Computed values

Y4C2Te in R-3m, (11-20) surface, 5.5 Å film; PBEsol; D(E) averaged from about 0.2 eV below to about 0.2 eV above EF 0.834 states/eV per atom
Sc-Zr-Al compound ScZrAl in I4mm, (100) surface, 11.0 Å film; r2SCAN+SOC; D(E) averaged from about 0.2 eV below to about 0.2 eV above EF 0.954 states/eV per atom
HfTaNiSi2 in C2/m, (010) surface, 3.8 Å film; r2SCAN; D(E) averaged from about 0.2 eV below to about 0.2 eV above EF 0.443 states/eV per atom
TaWS3Se in Cm, isolated sheet, 1 layer; rVV10; D(E) averaged from about 0.2 eV below to about 0.2 eV above EF 0.522 states/eV per atom